Calculated properties

Formula & Case & Method & Remark & Arrhenius activation energy of the reaction from the adsorbed state at 250 °C [eV] & log10 of the pre-exponential factor for the reaction from the adsorbed state in s⁻¹ at 250 °C & log k (base 10, k in s⁻¹) for the surface reaction from the adsorbed state at 250 °C & log10 of the reverse rate constant in s⁻¹ at 250 °C & log10 of the reaction probability per impingement at T = 250 °C \\
\hline
amorphous HfO2 with 6.7 OH per nm² & reaction O-H* + HfCp(OMe)3 → O-Hf(C5H5)(OMe)2* + MeOH (HfCp(OMe)3 = (cyclopentadienyl)trimethoxohafnium) at a full inhibitor layer of aniline (bound by aniline + OH* → C6H6N* + H2O; 4.2 per nm²), less one molecule per cell,, 1.19 nm² cell, gas at 10 Pa & transition-state theory on r²SCAN+rVV10 & not checked against measurements; from a constrained structure, not a true saddle; one patch of a glass that a learned potential made; the top may be a constrained point on the way into the layer; with estimated vibrations & 0.65 & 12.1 & 5.8 & 5.6 & -4.1 \\